DFT results

- gaseous SiO(OH)2, name: dihydroxooxosilicon: r2SCAN-D4//ωB97X-D3(BJ) (remark: not checked against measurements) ionization energy without geometry relaxation 10.84 eV, IP_ad 10.28 eV, adiabatic electron affinity 0.71 eV, anion vertical electron detachment energy (VEDE) 1.86 eV
- gaseous Ir(MeCp)(C2H4)2, name: bis(ethylene)(methylcyclopentadienyl)iridium: B2GP-PLYP-D3(BJ)//ωB97X-D3(BJ) (remark: not checked against measurements) ionization energy without geometry relaxation 7.41 eV, IP_ad 6.92 eV
- gaseous SF3, name: sulfur trifluoride: r2SCAN-D4//ωB97X-D3(BJ) (remark: not checked against measurements) ionization energy without geometry relaxation 11.08 eV, vertical electron affinity EA_v 1.80 eV, anion vertical electron detachment energy (VEDE) 3.04 eV
- gaseous SiF2(NEtMe), name: (ethylmethylamido)difluorosilicon: r2SCAN-D4//ωB97X-D3(BJ) (remark: not checked against measurements) ionization energy without geometry relaxation 8.01 eV, IP_ad 7.13 eV, vertical electron affinity EA_v 0.69 eV, adiabatic electron affinity 1.56 eV, anion vertical electron detachment energy (VEDE) 2.42 eV
- gaseous WO(NH2), name: amidooxotungsten: ωB97M-V//ωB97X-D3(BJ) (remark: not checked against measurements) ionization energy without geometry relaxation 8.27 eV, vertical electron affinity EA_v 1.28 eV
- gaseous Te(iPr)Cl, name: chloro(isopropyl)tellurium: ωB97M-V//ωB97X-D3(BJ) (remark: not checked against measurements) ionization energy without geometry relaxation 8.16 eV, IP_ad 8.08 eV, vertical electron affinity EA_v 0.32 eV, adiabatic electron affinity 1.51 eV, anion vertical electron detachment energy (VEDE) 2.57 eV
- gaseous Ni(dmap)2, name: bis(1-dimethylamino-2-propoxo)nickel: B2GP-PLYP-D3(BJ)//ωB97X-D3(BJ) (remark: not checked against measurements; spin-contaminated) ionization energy without geometry relaxation 6.62 eV
- gaseous RhO3, name: rhodium trioxide: ωB97M-V//ωB97X-D3(BJ) (remark: not checked against measurements; spin-contaminated) ionization energy without geometry relaxation 11.38 eV
- gaseous GeBr3, name: tribromogermyl radical: B2GP-PLYP-D3(BJ)//ωB97X-D3(BJ) (remark: not checked against measurements) ionization energy without geometry relaxation 9.00 eV, IP_ad 8.06 eV, vertical electron affinity EA_v 2.95 eV, adiabatic electron affinity 3.79 eV, anion vertical electron detachment energy (VEDE) 4.31 eV
- gaseous Pb(OH)3, name: trihydroxolead: ωB97M-V//ωB97X-D3(BJ) (remark: not checked against measurements) ionization energy without geometry relaxation 9.65 eV, IP_ad 8.70 eV, vertical electron affinity EA_v 3.00 eV, adiabatic electron affinity 3.69 eV, anion vertical electron detachment energy (VEDE) 4.13 eV
- gaseous SiF2(OEt), name: ethoxodifluorosilicon: r2SCAN-D4//ωB97X-D3(BJ) (remark: not checked against measurements) ionization energy without geometry relaxation 9.22 eV, IP_ad 7.81 eV, vertical electron affinity EA_v 0.94 eV, adiabatic electron affinity 1.80 eV, anion vertical electron detachment energy (VEDE) 2.68 eV
- gaseous IrMeF3, name: trifluoro(methyl)iridium: r2SCAN-D4//ωB97X-D3(BJ) (remark: not checked against measurements; a ground state's spin is unsure) ionization energy without geometry relaxation 10.52 eV, IP_ad 9.59 eV, vertical electron affinity EA_v 2.82 eV, adiabatic electron affinity 3.39 eV
- gaseous Si(O)MeF, name: fluoro(methyl)oxosilicon: PBE0-D3(BJ)//ωB97X-D3(BJ) (remark: not checked against measurements) ionization energy without geometry relaxation 10.87 eV, IP_ad 10.33 eV, adiabatic electron affinity 0.85 eV, anion vertical electron detachment energy (VEDE) 1.90 eV
- gaseous RuI2, name: ruthenium diiodide: CCSD(T)//ωB97X-D3(BJ) (remark: not checked against measurements) ionization energy without geometry relaxation 8.91 eV, adiabatic electron affinity 2.98 eV
- gaseous AsO2Cl, name: chlorodioxoarsenic: CCSD(T)//ωB97X-D3(BJ) (remark: not checked against measurements) ionization energy without geometry relaxation 12.17 eV, IP_ad 11.65 eV, vertical electron affinity EA_v 1.27 eV, adiabatic electron affinity 2.88 eV, anion vertical electron detachment energy (VEDE) 3.84 eV
- gaseous Si(CH2SiMe3)F3, name: trifluoro(trimethylsilylmethyl)silane: ωB97M-V//ωB97X-D3(BJ) (remark: not checked against measurements) ionization energy without geometry relaxation 10.78 eV, IP_ad 9.63 eV
- gaseous MoCl, name: molybdenum monochloride: r2SCAN-D4//ωB97X-D3(BJ) (remark: not checked against measurements) ionization energy without geometry relaxation 8.35 eV, IP_ad 8.31 eV, vertical electron affinity EA_v 1.00 eV
- gaseous SnH3Me, name: trihydrido(methyl)tin: ωB97M-V//ωB97X-D3(BJ) (remark: not checked against measurements) ionization energy without geometry relaxation 10.63 eV, IP_ad 9.48 eV
- gaseous NEt3, name: triethylamine: PBE0-D3(BJ)//ωB97X-D3(BJ) ionization energy without geometry relaxation 7.79 eV, IP_ad 7.16 eV
- gaseous Si(CF3)2, name: bis(trifluoromethyl)silicon: CCSD(T)//ωB97X-D3(BJ) (remark: not checked against measurements) ionization energy without geometry relaxation 10.64 eV, adiabatic ionization energy (rearranged cation) 7.96 eV, vertical electron affinity EA_v 2.06 eV, anion vertical electron detachment energy (VEDE) 2.58 eV
- gaseous CS, name: carbon monosulfide: PBE0-D3(BJ)//ωB97X-D3(BJ) ionization energy without geometry relaxation 11.33 eV, IP_ad 11.28 eV
- gaseous imidazole: CCSD(T)//ωB97X-D3(BJ) ionization energy without geometry relaxation 9.09 eV, IP_ad 8.78 eV
- gaseous VO(OH), name: hydroxooxovanadium: r2SCAN-D4//ωB97X-D3(BJ) (remark: not checked against measurements) ionization energy without geometry relaxation 8.38 eV, vertical electron affinity EA_v 1.30 eV, adiabatic electron affinity 1.50 eV, anion vertical electron detachment energy (VEDE) 1.46 eV
- gaseous 1,3,5-C6H3F3, name: 1,3,5-trifluorobenzene: B2GP-PLYP-D3(BJ)//ωB97X-D3(BJ) ionization energy without geometry relaxation 9.84 eV, IP_ad 9.53 eV